* amorphous SiO₂ with a surface OH density of 4.1 nm⁻², C atom (in C2H7O2Si; bonded to 3 H and O) of the adsorbed product of the step O-SiMe(OMe)2* + H2O → O-SiMe(OH)(OMe)* + MeOH (earlier: SiMe(OMe)3 binds at O-H and loses OMe as MeOH), 0.69 nm⁻² coverage: PBEsol ΔSCF on r²SCAN+rVV10 geometries (remark: not checked against measurements; one small patch, and a learned potential made the glass; the surface is metastable, as it has a lower form; the product may have lower forms) core-level C 1s binding-energy shift (relative to C bonded to 3 H and O in gaseous SiMe(OMe)3) -0.01 eV
* amorphous HfO2 with 6.7 F per nm², C atom (bonded to 2 H, C and Zn) of intact adsorbed ZnEt2, coverage 0.84 per nm²: r²SCAN ΔSCF on r²SCAN+rVV10 geometries (remark: not checked against measurements; one small patch, and a learned potential made the glass; the surface is metastable, as it has a lower form; a bond of the surface opens) C 1s chemical shift relative to C bonded to 2 H, C and Zn in gas-phase Zn(C2H5)2 -0.26 eV, initial-state contribution to the C 1s core-level shift relative to C bonded to 2 H, C and Zn in gas-phase ZnEt2 0.94 eV, final-state (screening) part of the C 1s shift (relative to C bonded to 2 H, C and Zn in gaseous ZnEt2) -1.20 eV